Calculated properties

Compound, Symmetry, Theory, Largest on-site spin moment [Bohr magnetons]
tetragonal Ni2YNaF8, No. 97, r2SCAN, 1.770